{"compound": "atomic P adsorbed on Ru/Si-terminated CsCl-type RuSi(110)", "method": "rev-vdW-DF2", "shortest adsorbate-to-substrate P–Si bond distance [Å]": 2.24, "shortest adsorbate-to-substrate P–Ru bond distance [Å]": 2.36}